| compound | symmetry | method | remark | formation energy per atom [eV atom⁻¹] |
|---|---|---|---|---|
| Zr$_2$Ti$_2$C$_3$ | C2/m, no. 12 | WC | doubtful: it includes the strain energy of another functional's geometry | -0.9 |
| Ca$_4$O$_3$F$_2$ | C2/m, no. 12 | r2SCAN meta-GGA | - | -3.5 |